Simulation summary

crystal & space group & functional & remark & enthalpy of mixing ΔH_mix from the R-3m end members CsKO8Cl2 and CsKO8Br2 [meV atom⁻¹] \\
\hline
CsKO8BrCl & R3m & LAK & doubtful: it includes the strain energy of another functional's geometry & 0.672 \\